Calculated properties

Crystal & System & Functional & Ionization energy [eV] \\
\hline
Hf$_2$SnS$_6$ & two-dimensional crystal & HSEsol & 7.2 \\